r2SCAN+rVV10 run on hydroxylated α-cristobalite SiO2(101) (single silanols, 4.9 OH/nm²), band of the O-H stretch of hydrogen-bonded OH bonded to Si (one mode per cell) at the reacting site before the step Hf-O-H* + SiMe3(NMe2) → Hf-O-SiMe3* + HNMe2 (earlier: HfCl4 binds at O-H and loses Cl as HCl, then H2O replaces the grafted group's Cl with OH, releasing HCl (three times)), lateral cell size 1.6 nm² (remark: such values missed their lab check in r2SCAN+rVV10) finished: harmonic normal-mode frequency = 3333 cm⁻¹, harmonic frequency of the deuterated isotopologue (D replacing H) = 2433 cm⁻¹